Simulation summary

alpha-VIr / DFT-PBE / net magnetization: 0.0 Bohr magnetons per atom
gadolinium scandium boride GdScB4 (space group P6/mmm, No. 191) / DFT (r2SCAN) / net magnetization: 1.2 Bohr magnetons per atom
NaLiSi3O7 (space group Cc, No. 9) / DFT (r2SCAN) / net magnetization: 0.0 Bohr magnetons per atom
cesium thallium niobium telluride Cs2TlNbTe4 (space group Fddd, No. 70) / r²SCAN+rVV10 / net magnetization: 0.0 Bohr magnetons per atom
CuNiO(SO4) (space group P-1) / r²SCAN+U / net magnetization: 0.1 Bohr magnetons per atom
La-Pt-In-Pb compound La2Pt4InPb (space group P-3m1, No. 164) / DFT (r2SCAN) / net magnetization: 0.0 Bohr magnetons per atom
TlIn(CN2)2 (space group I-42d, No. 122) / r²SCAN+rVV10 / net magnetization: 0.0 Bohr magnetons per atom
thallium cadmium fluoride Tl3CdF5 (space group P4/nmm, No. 129) / r²SCAN+rVV10 / net magnetization: 0.0 Bohr magnetons per atom
gadolinium zinc silicide GdZnSi (space group P-6m2, No. 187) / DFT (r2SCAN) / net magnetization: 2.5 Bohr magnetons per atom
strontium magnesium arsenide Sr2MgAs2 (space group Cmc2_1, No. 36) / r²SCAN+rVV10 / net magnetization: 0.0 Bohr magnetons per atom
LiAuI2 (space group I-42d) / DFT-PBE / net magnetization: 0.0 Bohr magnetons per atom
(P4)(NH3) (space group Cm) / r²SCAN+D4 / net magnetization: 0.0 Bohr magnetons per atom
Ti2PTe2 (space group P-3m1, No. 164) / r²SCAN+D4 / net magnetization: 0.0 Bohr magnetons per atom
barium manganese tin phosphide BaMnSnP2 (space group Cmcm, No. 63) / DFT (r2SCAN) / net magnetization: 0.0 Bohr magnetons per atom
iridium germanide IrGe (space group P2_13, No. 198) / DFT (r2SCAN) / net magnetization: 0.0 Bohr magnetons per atom
Mn2Sc2O7 (space group Fd-3m) / r²SCAN+U / net magnetization: 0.5 Bohr magnetons per atom
lutetium osmium boride LuOsB4 (space group Pbam, No. 55) / DFT (r2SCAN) / net magnetization: 0.0 Bohr magnetons per atom
lutetium tin carbide Lu2SnC (space group P6_3/mmc, No. 194) / DFT (r2SCAN) / net magnetization: 0.0 Bohr magnetons per atom
Ba-Eu-Mg-Ag compound Ba2EuMg3Ag3 (space group Amm2, No. 38) / DFT-PBE / net magnetization: 0.0 Bohr magnetons per atom
K3FeO2(O2) (space group C2/c, No. 15) / r²SCAN+U / net magnetization: 0.0 Bohr magnetons per atom
TiFe5 (space group F-43m) / DFT (r2SCAN) / net magnetization: 1.9 Bohr magnetons per atom
nickel technetium oxide NiTcO3 (space group P-1, No. 2) / r²SCAN+U / net magnetization: 0.0 Bohr magnetons per atom
SnSb2O6 (space group P-31m, No. 162) / hybrid DFT (HSE06) / net magnetization: 0.0 Bohr magnetons per atom
BaBiO2Cl (space group Cmmm) / r²SCAN+rVV10 / net magnetization: 0.0 Bohr magnetons per atom
Cu3O4 (space group Fm-3m) / DFT (r2SCAN) / net magnetization: 0.1 Bohr magnetons per atom
barium aluminum oxide Ba3Al2O6 (space group P-1, No. 2) / DFT (r2SCAN) / net magnetization: 0.0 Bohr magnetons per atom
Rb-Hg compound RbHg4 (space group Cmmm, No. 65) / DFT (r2SCAN) / net magnetization: 0.0 Bohr magnetons per atom
Cs2NaAlAs2 (space group Ibam) / r²SCAN+rVV10 / net magnetization: 0.0 Bohr magnetons per atom
Rb-Yb-Pt compound RbYbPt5 (space group P4/mmm, No. 123) / DFT (r2SCAN) / net magnetization: 0.1 Bohr magnetons per atom
Bi2FeAlO6 (space group Pc) / r²SCAN+U / net magnetization: 0.0 Bohr magnetons per atom
beryllium manganese oxide BeMnO2 (space group Pna2_1, No. 33) / hybrid DFT (HSE06) / net magnetization: 0.0 Bohr magnetons per atom
Si2H3ClF4 (space group R3m, No. 160) / r²SCAN+D4 / net magnetization: 0.0 Bohr magnetons per atom